First-principles data

According to rev-vdW-DF2, orthorhombic Ti₃W (space group Immm) (remark: doubtful: it includes the strain energy of another functional's geometry) has a formation energy of 0.0 eV per atom.
According to LDA, triclinic C₁₈H₁₄O₂S₂ (space group P1̄) (remark: doubtful: it includes the strain energy of another functional's geometry) has a formation energy of -0.1 eV per atom.
At the PET-OMat-S (machine-learned potential) level, a 2D form of MgSi₁₂ shows a formation energy of 0.6 eV per atom.
According to PBEsol, rhombohedral RhCu₃Al₃ (space group R3m) has a formation energy of -0.2 eV per atom.
According to HSE06, L12 PdCu₃ (space group Pm3̄m) has a formation energy of -0.2 eV per atom.
According to RPA@PBEsol, cubic NbRh₇ (space group Fm3̄m) (remark: doubtful: it includes the strain energy of another functional's geometry) has a formation energy of -0.2 eV per atom.
At the PBEsol level, tetragonal RuPt₂Ni₂Si₅ (space group P4mm) shows a formation energy of -0.4 eV per atom.
At the r²SCAN level, stannite-type Cu₂MnGeSe₄ shows a formation energy of -0.5 eV per atom.
At the r²SCAN level, rhombohedral MgZn₄SeTe₄ (space group R3m) shows a formation energy of -0.7 eV per atom.
At the rev-vdW-DF2 level, hexagonal Al₂TeSe (space group P6₃mc) shows a formation energy of -0.5 eV per atom.
At the r²SCAN level, orthorhombic Cr₂Te (space group Cmcm) (remark: doubtful: it includes the strain energy of another functional's geometry) shows a formation energy of 0.3 eV per atom.
According to HSE06, tetragonal Ta₂FeZn (space group P4/mmm) (remark: doubtful: it includes the strain energy of another functional's geometry) has a formation energy of 0.3 eV per atom.
According to r²SCAN, tetragonal Cr₂Cu₅Ni (space group I4/mmm) has a formation energy of 0.1 eV per atom.
At the r²SCAN level, monoclinic MgHgPbSnTe₄ (space group P2/m) shows a formation energy of -0.4 eV per atom.
According to r²SCAN, TiAu6Ag (space group C2/m) has a formation energy of -0.2 eV per atom.
According to SevenNet-l3i5 (machine-learned potential), orthorhombic AlB₂N₂P (space group Imm2) has a formation energy of -0.6 eV per atom.